First-principles data

Task: estimate the r²SCAN+rVV10 result for Na2CuMnCl6 in P21/c.
Answer: maximum atomic magnetic moment μ_max 4.30 μB, Js 0.00 T and E(lowest non-FM order) − E(FM) -6.6 meV per magnetic atom

Task: estimate the r²SCAN result for rhombohedral NaO6ScTi2 in R3, no. 146.
Answer: calculated bandgap energy 3.9 eV